r2SCAN predicts that TaFe2Al5 (I4/mmm) has an unscreened Drude plasma frequency ħω_p of 2.04 eV, a lowest plasmon energy of 18.13 eV, a solar absorptance of an opaque sample of 45 %, a luminous transmittance of a 10 nm thick film of 21 % and an avg. Im ε$_{inter}$ for λ from 800 to 2500 nm of 36.